Computed values

NiBi$_{4}$ (space group P4/nbm) by DFT (r2SCAN) -> density of states within about 0.2 eV of the Fermi level 0.453 states/eV per atom
Sr2LaRh (space group R3m) by DFT (r2SCAN) -> density of states within about 0.2 eV of the Fermi level 0.706 states/eV per atom, mean Fermi velocity 2.734 10⁵ m/s